gaseous Ru(acac)2(CO)⁺, doublet, cation of: bis(acetylacetonato)(carbonyl)ruthenium by ωB97X-D3(BJ) -> Ru–O distance (center to ligand) 1.968 Å, Ru–C distance (center to ligand) 1.821 Å, minimum C-Ru-O angle 94 deg, max. bond angle C-Ru-O 95 deg, smallest angle subtended at ruthenium by two bonded oxygen atoms 88 deg, maximum O-Ru-O angle 171 deg
reactant complex of the gas-phase reaction Ru(C6H6) + Si(OH)3(Si(OH)3) → Ru(Si(OH)3)2(C6H6), triplet; second reactant: a molecular model of an oxygen vacancy, which is an Si-Si bond; surface modeled: silica by ωB97X-D3(BJ) -> Ru–O bond length (additional bond between the reactants) 2.27 Å, Ru-O MBO (additional reactant–reactant bond) 0.24, Σq_Hirshfeld (atoms of reactant 1) 0.07 e, integrated spin density on the atoms of reactant 1 1.70
gaseous Ru(OH)2, name: dihydroxoruthenium by ωB97X-D3(BJ) -> Ru–O distance (center to ligand) 1.905 Å, ∠O–Ru–O 179 deg
the gas-phase protolysis Ru(EtCp)2 + HCOOH → Ru(EtCp)(HCOO) + EtCpH, EtCpH: 1-ethylcyclopentadiene by ωB97X-D3(BJ) -> length of the new ruthenium–oxygen bond in the first reaction product 2.17 Å, Ru–O Mayer bond order in the first product (new bond) 0.77, Hirshfeld charge q(Ru) in the first product 0.37 e, r_H–C (new bond in product 2) 1.11 Å, Mayer bond index for the H-C bond formed in the second product 0.92
gas-phase reaction Ru(cyclo[CHCHCHCHN])(EtCp) + Si(OH)(NH2)3 → Ru(OSi(NH2)3)(EtCp) + cyclo[CHCHCHCHNH], second reactant: a molecular model of a silanol on nitride; surface modeled: silicon nitride by ωB97X-D3(BJ) (remark: the new group bends back onto the metal, which a surface may not allow) -> length of the new ruthenium–oxygen bond in the first reaction product 2.02 Å, Ru–O Mayer bond order in the first product (new bond) 0.55, Hirshfeld charge q(Ru) in the first product 0.34 e
gaseous Ru(OAc)3⁻, singlet, anion of: tris(acetato)ruthenium by ωB97X-D3(BJ) -> Ru–O distance (center to ligand) 2.160 Å, smallest angle subtended at ruthenium by two bonded oxygen atoms 61 deg, maximum O-Ru-O angle 164 deg
gaseous RuO4, name: ruthenium tetroxide by ωB97X-D3(BJ) -> Ru–O distance (center to ligand) 1.656 Å, ∠O–Ru–O 109 deg
gaseous Ru(acac)⁻, quintet, anion of: (acetylacetonato)ruthenium by ωB97X-D3(BJ) -> Ru–O distance (center to ligand) 2.247 Å, ∠O–Ru–O 83 deg
gaseous Ru(dmae)2, name: bis(2-dimethylaminoethoxo)ruthenium by ωB97X-D3(BJ) (remark: a ground state's spin is unsure) -> Ru–O distance (center to ligand) 1.973 Å, Ru–N distance (center to ligand) 2.126 Å, ∠N–Ru–N 179 deg, minimum N-Ru-O angle 84 deg, max. bond angle N-Ru-O 96 deg, ∠O–Ru–O 176 deg
product complex (PC) of RuO4(g) + Si(NH2)3(g) → RuO3(g) + Si(O)(NH2)3(g), doublet; second reactant: a molecular model of a K centre, which is a threefold Si with an unpaired electron; surface modeled: silicon nitride by ωB97X-D3(BJ) -> ruthenium–oxygen distance for the bond that the reaction cleaves 1.88 Å, Mayer bond order of the Ru–O bond broken in the reaction 0.81, d(Si–O) for the bond formed by the reaction 1.67 Å, MBO(Si–O) for the bond formed during the reaction 1.08
gaseous Ru(dmae)2⁻, doublet, anion of: bis(2-dimethylaminoethoxo)ruthenium by ωB97X-D3(BJ) -> Ru–O distance (center to ligand) 2.056 Å, Ru–N distance (center to ligand) 2.140 Å, ∠N–Ru–N 180 deg, minimum N-Ru-O angle 84 deg, max. bond angle N-Ru-O 96 deg, ∠O–Ru–O 178 deg
gas-phase silylation Ru(acac)2(CO)2 + Si2H6 → Ru(SiH3)(acac)(CO)2 + SiH3OC(CH3)(CHC(CH3)(O)), acac: acetylacetonate by ωB97X-D3(BJ) -> length of the reacting Ru–O bond in the first reactant 2.05 Å, BO_Mayer(Ru–O) of the reacting bond in reactant 1 0.96, net charge on the Ru atom in reactant 1 by Hirshfeld partitioning 0.45 e, interatomic distance of the second reactant's Si–Si bond involved in the reaction 2.33 Å, Si-Si Mayer bond order (reacting bond, second reactant) 0.95, q_Hirshfeld(Si) at the reaction site in reactant 2 0.2 e
gaseous RuO2⁺, doublet, cation of: ruthenium dioxide by ωB97X-D3(BJ) -> Ru–O distance (center to ligand) 1.624 Å, ∠O–Ru–O 133 deg
homogeneous gas reaction of RuO4 with CO yielding RuO3 and CO2 by transfer of an oxygen atom by ωB97X-D3(BJ) -> length of the reacting Ru–O bond in the first reactant 1.66 Å, BO_Mayer(Ru–O) of the reacting bond in reactant 1 1.58, net charge on the Ru atom in reactant 1 by Hirshfeld partitioning 1.07 e
gaseous RuOCl⁺, singlet, cation of: chlorooxoruthenium by ωB97X-D3(BJ) -> d(Ru–O) 1.562 Å, d(Ru–Cl) 2.139 Å, angle between the Ru–Cl and Ru–O bonds 147 deg
gaseous RuO2I⁺, triplet, cation of: iododioxoruthenium by ωB97X-D3(BJ) (remark: a ground state's spin is unsure) -> Ru–O distance (center to ligand) 1.630 Å, d(Ru–I) 2.501 Å, angle between the Ru–I and Ru–O bonds 112 deg, ∠O–Ru–O 132 deg
gas-phase protolysis Ru(EtCp)2 + CH3OH → Ru(CH3O)(EtCp) + EtCpH, EtCpH: 1-ethylcyclopentadiene by ωB97X-D3(BJ) -> length of the new ruthenium–oxygen bond in the first reaction product 1.86 Å, Ru–O Mayer bond order in the first product (new bond) 0.78, Hirshfeld charge q(Ru) in the first product 0.34 e, r_H–C (new bond in product 2) 1.11 Å, Mayer bond index for the H-C bond formed in the second product 0.92
gaseous RuO3F⁺, singlet, cation of: fluorotrioxoruthenium by ωB97X-D3(BJ) -> Ru–O distance (center to ligand) 1.624 Å, d(Ru–F) 1.775 Å, angle between the Ru–F and Ru–O bonds 109 deg, ∠O–Ru–O 110 deg
gaseous RuOF2⁺, quartet, cation of: difluorooxoruthenium by ωB97X-D3(BJ) (remark: a ground state's spin is unsure) -> d(Ru–O) 1.626 Å, Ru–F distance (center to ligand) 1.773 Å, ∠F–Ru–F 131 deg, minimum F-Ru-O angle 114 deg, max. bond angle F-Ru-O 115 deg
gaseous Ru(O)H2, name: dihydridooxoruthenium by ωB97X-D3(BJ) -> d(Ru–O) 1.654 Å, Ru–H distance (center to ligand) 1.570 Å, ∠H–Ru–H 84 deg, angle between the Ru–H and Ru–O bonds 105 deg
gaseous RuOF4⁻, doublet, anion of: tetrafluorooxoruthenium by ωB97X-D3(BJ) (remark: a ground state's spin is unsure) -> d(Ru–O) 1.638 Å, shortest centre–ligand Ru–F bond distance 1.854 Å, maximum centre-to-ligand Ru–F distance 1.945 Å, smallest angle subtended at ruthenium by two bonded fluorine atoms 87 deg, maximum F-Ru-F angle 169 deg, minimum F-Ru-O angle 96 deg
gaseous Ru(OAc)2⁻, doublet, anion of: bis(acetato)ruthenium by ωB97X-D3(BJ) -> Ru–O distance (center to ligand) 2.152 Å, smallest angle subtended at ruthenium by two bonded oxygen atoms 61 deg, maximum O-Ru-O angle 180 deg
gaseous RuOBr2⁺, doublet, cation of: dibromooxoruthenium by ωB97X-D3(BJ) -> d(Ru–O) 1.582 Å, Ru–Br distance (center to ligand) 2.250 Å, ∠Br–Ru–Br 112 deg, angle between the Ru–Br and Ru–O bonds 124 deg
gaseous Ru(acac)(cod)⁻, singlet, anion of: (acetylacetonato)(1,5-cyclooctadiene)ruthenium by ωB97X-D3(BJ) -> Ru–O distance (center to ligand) 2.133 Å, shortest centre–ligand Ru–C bond distance 2.053 Å, maximum centre-to-ligand Ru–C distance 2.072 Å, ∠O–Ru–O 88 deg, O-Ru-cod angle 136 degrees